- tetragonal indium monophosphide (InP) in No. 136, (100) facet, t_film = 10.8 Å: r2SCAN E_vac − E_VBM 5.48 eV; vs experiment: InP (F-43m): ionisation energy 5.65 eV ((100) face, cleaned and annealed surface, UV photoemission)
- HfSeTe in P-3m1, sheet, 5 layers: r2SCAN+D3(BJ) E_vac − E_VBM 4.91 eV
- Sn2Ge3 in Cm: HISS density of states within about 0.4 eV of the Fermi energy 0.030 states/eV per atom
- hexagonal calcium zinc silicide (CaZnSi) in No. 194, (11-20) facet, t_film = 10.4 Å: PBEsol E_vac − E_VBM 3.90 eV
- rhombohedral scandium chromium aluminum sulfide (ScCr2AlS6) in No. 146, v_Cr^{0} center (site 2 of 2), 30-atom supercell: PBEsol total magnetization of the cell 12 μ_B, max. atomic spin moment ms 2.658 μ_B
- rhombohedral cesium dibromoiodate(I) (CsIBr2) in No. 166, (11-20) facet, t_film = 9.6 Å: PBEsol E_vac − E_VBM 5.72 eV
- orthorhombic Bi2As2Se3O4 in No. 38: r2SCAN+rVV10 (remark: doubtful: it includes the strain energy of another functional's geometry) energy of mixing ΔE_mix (reference states: Bi4Se3O4 and As4Se3O4, both in space group Amm2) 25.09 meV/atom
- rhombohedral Mg2LaNi9 intermetallic in No. 166, v_Ni^{0} center (site 2 of 3), 36-atom supercell: HISS (remark: doubtful: the cells may be in different spin or electronic states, so their differences needn't come from the stated change) density of states within about 0.4 eV of the Fermi energy 0.262 states/eV per atom, degree of spin polarisation around EF -11.54 %, total magnetization of the cell 13.18 μ_B, max. atomic spin moment ms 0.954 μ_B
- Y5Ir2 in P-1, Cu substituting for Ir, 1 in 8: r2SCAN substitution energy E_sub 2.08 eV
- tetragonal nickel zirconium germanide (Ni2ZrGe2) in No. 129: HSE06 (remark: doubtful: it includes the strain energy of another functional's geometry) E_form -0.62 eV per atom
- orthorhombic NbMo5PtAg intermetallic in No. 25, In_Ag center, sublattice concentration 1/4: HSE06 density of states within about 0.4 eV of the Fermi energy 0.709 states/eV per atom
- LaScGa2 in Fm-3m, (110) surface, 10.0 Å film: HSE06 (remark: doubtful: it includes the strain energy of another functional's geometry) specific surface energy 0.98 J/m²
- rhombohedral potassium indium hydride (KInH) in No. 166, Sr_K center, sublattice concentration 1/8: HSE06 (remark: doubtful: it includes the strain energy of another functional's geometry) substitution energy E_sub 0.19 eV
- rhombohedral Ag6TeO8 in No. 148, v_O^{0} center (next to 1 O), 30-atom supercell, elemental reference states: PBEsol formation energy 0.15 eV
- monoclinic Ba2ZnBi2 intermetallic in No. 15, Sb_Zn center, sublattice concentration 1/6: PBEsol total magnetization of the cell 0.958 μ_B, max. atomic spin moment ms 0.121 μ_B
- La2SnI2 in P-3m1, neutral Sn vacancy, 35-atom cell, from the pure elements: r2SCAN+D3(BJ) (remark: doubtful) formation energy 3.05 eV